formation of SiF2Cl(SiH3) and SiH3Cl from Cl2 and SiF2(SiH3)2 in aqueous solution, purely implicit solvation in pure water, undissociated molecules at 1 M | ωB97M-V/C-PCM//B3LYP-D4 (remark: checked against only a few measurements) | ΔG_rxn at 25 °C -385.2 kJ/mol